- ZrCuGe (Pnma), (210) surface, ending in Ge over Zr: DFT-r2SCAN average surface stress (fxx + fyy)/2 (positive in tension) 2.3 N/m
- lacunar spinel V₄AlS₈ (F4̄3m, #216), (110) slab, terminated by S over S and V: DFT-r2SCAN average surface stress (fxx + fyy)/2 (positive in tension) -0.2 N/m
- Ge4Se3S (Pmn21), (110) surface, ending in GeS over GeSe: DFT-r2SCAN average surface stress (fxx + fyy)/2 (positive in tension) 0.4 N/m
- Sc₃Cu₂CsTe₆ (C2/m, #12), (201̄) slab, terminated by half a layer of Cs over Te: r2SCAN+rVV10 average surface stress (fxx + fyy)/2 (positive in tension) 0.2 N/m
- CuHf₂Ge₄ (Cmcm, #63), (110) slab, terminated by Hf over Ge, Ge and Cu: DFT-r2SCAN average surface stress (fxx + fyy)/2 (positive in tension) 0.9 N/m
- Ni2RhTe6 (P-31m), (10-12) surface, ending in half a plane of Te over Ni, 2 Te and Rh: r2SCAN+rVV10 average surface stress (fxx + fyy)/2 (positive in tension) -0.1 N/m
- Bi₃Sc₄Te (Cmmm, #65), (110) slab, terminated by half a layer of BiTe over 2 Sc: r2SCAN+rVV10 average surface stress (fxx + fyy)/2 (positive in tension) -0.2 N/m
- PtNi₃Si₄ (P2₁/m, #11), (001) slab, terminated by Si over Ni: DFT-r2SCAN average surface stress (fxx + fyy)/2 (positive in tension) 1.2 N/m
- cubic germanium monotelluride, (311) slab, terminated by half a layer of Ge over Te: r2SCAN+rVV10 average surface stress (fxx + fyy)/2 (positive in tension) -0.4 N/m
- Pt₄Ca₂Ge₃Si (P4̄m2, #115), (112) slab, terminated by PtGe over Ca₂Pt₂GeSi: DFT-r2SCAN average surface stress (fxx + fyy)/2 (positive in tension) 1.6 N/m
- AlZnY (P6₃/mmc, #194), (101̄0) slab, terminated by half a layer of Y over ZnAl: DFT-r2SCAN average surface stress (fxx + fyy)/2 (positive in tension) 1.0 N/m
- La₁₀S₁₉ (P4₂/n, #86), (101) slab, terminated by half a layer of S over LaS: DFT-r2SCAN average surface stress (fxx + fyy)/2 (positive in tension) 0.2 N/m
- PbPdCa (P6̄2m, #189), (101̄0) slab, terminated by Ca over Pd: DFT-r2SCAN average surface stress (fxx + fyy)/2 (positive in tension) 0.7 N/m
- DyNaSe₂ (R3̄m, #166), (0001) slab, terminated by half a layer of Na over Se: r2SCAN+rVV10 (remark: 4f levels left out) average surface stress (fxx + fyy)/2 (positive in tension) -0.4 N/m
- InCuTeS (I2₁2₁2₁, #24), (001) slab, terminated by half a layer of Te over In: r2SCAN+rVV10 average surface stress (fxx + fyy)/2 (positive in tension) 0.9 N/m
- Sn₂Se₃S (P1̄, #2), (1̄11) slab, terminated by Se over S: r2SCAN+rVV10 average surface stress (fxx + fyy)/2 (positive in tension) 0.5 N/m
- Bi₂PtY₅ (Pnma, #62), (001) slab, terminated by 2 Y over Y: r2SCAN+rVV10 average surface stress (fxx + fyy)/2 (positive in tension) 0.4 N/m
- CuTiF6 (P-1), (010) surface, ending in F over 2 F: DFT-r2SCAN average surface stress (fxx + fyy)/2 (positive in tension) 0.2 N/m
- SnGdO (P4/nmm, #129), (100) slab, terminated by SnGdO over SnGdO: DFT-r2SCAN average surface stress (fxx + fyy)/2 (positive in tension) -0.7 N/m
- YAsS (Pnma), (001) surface, ending in YAsS over YAsS: DFT-r2SCAN average surface stress (fxx + fyy)/2 (positive in tension) 0.4 N/m
- TlF (Pbcm), (001) surface, ending in TlF over TlF: r2SCAN+rVV10 average surface stress (fxx + fyy)/2 (positive in tension) 0.3 N/m
- trirutile Ta₂CrO₆ (P4₂/mnm, #136), (001) slab, terminated by half a layer of CrO₂ over TaO₂: DFT-r2SCAN average surface stress (fxx + fyy)/2 (positive in tension) -1.6 N/m
- UFe2Si2 (I4/mmm), (001) surface, ending in half a plane of U over Si: DFT-r2SCAN average surface stress (fxx + fyy)/2 (positive in tension) 0.1 N/m
- NbTiC₂ (P4/mmm, #123), (110) slab, terminated by NbTiC2 over NbTiC2: DFT-r2SCAN average surface stress (fxx + fyy)/2 (positive in tension) 3.7 N/m